crystal, space group, case, functional, remark, result
the reaction SiH2Cl2* → SiH2Cl* + Cl* on Si-terminated C54-TiSi2(111) precovered with 3.9 (Cp) per nm², -, 1.82 nm² cell, r2SCAN+rVV10//rev-vdW-DF2, "the same calculation in rev-vdW-DF2 missed its lab check on clean surfaces' barriers; the layer has a lower arrangement that the search missed; the barrier may be too high, as the path starts above the reactants' lowest state; only an estimate, as no saddle converged; further bonds break past the saddle", transition-state energy relative to the adsorbed reactant 1.26 eV; TS energy vs. gas-phase reactant 0.89 eV
the gas-phase protolysis SnH(CH3)3 + H2 → SnH2(CH3)2 + CH4, -, -, transition-state theory with Eckart tunneling on PW6B95-D3(BJ)//ωB97X-D3(BJ), the same calculation in ωB97M-V missed its lab check on rates, log10(k_∞/cm³ molecule⁻¹ s⁻¹) at 100 °C -47.6; log10(k_∞/cm³ molecule⁻¹ s⁻¹) at 200 °C -40.9; log10(k_∞/cm³ molecule⁻¹ s⁻¹) at 300 °C -36.0; log10(k_∞/cm³ molecule⁻¹ s⁻¹) at 400 °C -32.4
α-quartz silica, P3221, "oxygen divacancy (VO–VO), total magnetization (μB): 1 for q = +3, 0 for q = +2, metastable minimum for q = +2", HISS, "one charge is never the lowest (negative U); an unsure charge correction; one vibration describes it poorly; such barriers missed their lab check, and real ones can be far lower", "non-radiative electron-capture barrier by Marcus theory, starting from charge state +3 1.53 eV; classical hole trapping barrier from configuration-coordinate potential energy curves, defect charge +2 before capture 0.17 eV; Marcus-theory energy barrier to hole capture, initial charge +2 0.01 eV"
amorphous InGaZnO4 with a surface OH density of 6.9 nm⁻², -, "C atom (bonded to 3 C) of intact adsorbed Pt(MeCp)Me3, adsorption density 0.86 nm⁻²", r2SCAN ΔSCF on r2SCAN+rVV10 geometries, "not checked against measurements; one small patch, and a learned potential made the glass; the surface is metastable, as it has a lower form; partly dissociated, with a bond stretched by over 18%; a bond of the surface opens", core-level C 1s binding-energy shift (relative to C bonded to 3 C and Pt in gaseous Pt(MeCp)Me3) -1.65 eV; initial-state part of the C 1s shift (relative to C bonded to 3 C and Pt in gaseous Pt(MeCp)Me3) -0.76 eV; final-state (screening) part of the C 1s shift (relative to C bonded to 3 C and Pt in gaseous Pt(MeCp)Me3) -0.89 eV
sapphire (alumina), -, "silver replacing aluminum (AgAl), charge -1, spin 1/2, about C1 symmetry, nucleus: O with 3 Al at 1.77 to 1.89 Å and 1 Ag at 2.10 Å, 2.1 Å from the atom with the most spin", r2SCAN on HSE06 geometries, in a test radical the isotropic part was over 25% off the all-electron value, isotropic ¹⁷O hyperfine constant A_iso -8.24 MHz; ¹⁷O anisotropic HFCC A_aniso (A∥ = A_iso + 2A_aniso) -5.98 MHz
polar orthorhombic (Pca21) Hf0.5Zr0.5O2 with Ti on 12.5% of the cation sites, -, "(111) film at +2% biaxial strain, one quasi-random Hf14Zr14Ti4O64 cell, uniform polarization reversal with the polar and spacer layers swapping roles", DFT (LDA), the same calculation in r2SCAN+rVV10 missed its lab check; real films switch at far lower fields, "intrinsic E_c from the steepest slope of the path (forward) 12.4 MV/cm; intrinsic coercive field from the maximum slope of the switching path, backward 13.4 MV/cm"
"hydroxylated monoclinic HfO2(-111) surface (2.3 terminal OH/nm², 2.3 bridging OH/nm²)", -, "C atom (in C5H12CuSi; bonded to H, C, Si and Cu) of the adsorbed product of the step O-H* + Cu(hfac)(vtms) → O-Cu(vtms)* + Hhfac (vtms = vinyltrimethylsilane), adsorption density 0.76 nm⁻²", r2SCAN ΔSCF on r2SCAN+rVV10 geometries, not checked against measurements; the product may have lower forms, "initial-state part of the C 1s shift (relative to C bonded to H, C, Si and Cu in gaseous Cu(hfac)(vtms)) 0.07 eV"
the aqueous cleavage of the Si-N bond of Si(NHSiH3)2(OH)-NHSiH3 (a cluster model of silicon nitride) by HF2⁻, -, "3 further explicit waters, etchant at 1 mol/L, associative path", LC-ωPBE-D3(BJ)/SMD//B3LYP-D4, this method missed its lab check, free energy of intermediate 2 (an adduct) with respect to the isolated reactants at 25 °C 5.9 kJ mol⁻¹; free energy of adduct intermediate IM3 with respect to the isolated reactants at 25 °C 3.2 kJ mol⁻¹
4H-silicon carbide, P63mc, "scandium-silicon pair (ScSi–SiC), 4H polytype, charge +3, Cs symmetry, local vibrational mode: the 2nd highest of 3, mostly of atoms other than the defect's Si, in a phonon gap", DFT (r2SCAN), "its lab check passed, but had no case like this", harmonic wavenumber 696 cm-1
breaking of the SiH(OH)-SiH2 Si-Si bond of the cyclic cluster SiH(OH)(SiH2)4 by OH⁻ in water (amorphous silicon modelled as a ring cluster), -, "associative pathway, 3 additional explicit waters, etchant concentration 1 mol/L", ωB97M-V/SMD//B3LYP-D4, this method missed its lab check, "ΔE_el(separated reactants → reactant complex) -86.7 kJ mol⁻¹; electronic energy of the first transition structure (Si–O formation accompanied by H transfer) measured from the reactants at infinite separation -37.3 kJ mol⁻¹; ΔE_elec of the first intermediate (adduct) vs. separated reactants -76.6 kJ mol⁻¹; electronic energy of IM2 (bond cleaved, new group attached to the centre) with respect to the isolated reactants -104.3 kJ mol⁻¹; electronic energy of TS3 (H transfer) relative to the separated reactants -79.5 kJ mol⁻¹; relative electronic energy of the product complex (separated reactants set to zero) -178.2 kJ mol⁻¹"
K interstitial in a-Ru37Ta37N26, -, "relaxed from the largest voids, site-averaged", DFT (r2SCAN), this method missed its lab check; a learned potential made the glass; other atoms move most in some hops; single hops understate the barrier to diffusion, smallest single-jump activation barrier 2.50 eV; solution energy at the transition state of the lowest-barrier hop (bulk K reference) 5.14 eV
CH3_ad on the NiAl(110) facet terminated by both Al and Ni and already bearing Al(CH3) at a surface density of 5.3 nm⁻², -, A = 0.94 nm², rev-vdW-DF2, -, nearest-neighbour C_ads–Al_surf distance 2.03 Å; intramolecular C–H bond length of the adsorbed species 1.10 Å